Computed values

4H-SiC (P6₃mc, no. 186), pair made of phosphorus replacing silicon and a missing silicon atom, 4H polytype, charge 0, spin 3/2, on the hexagonal site of Si and the quasi-cubic site of Si, about Cs symmetry, nucleus: C with 1 P at 1.75 Å and 2 Si at 1.86 Å, 3.4 Å from the atom with the most spin by DD-PBE0 on HSE06 geometries → isotropic ¹³C hyperfine coupling constant 39.6 MHz, ¹³C anisotropic hyperfine parameter b (A∥ = a + 2b) 12.1 MHz, atomic spin population (Voronoi partitioning) 0.399 electrons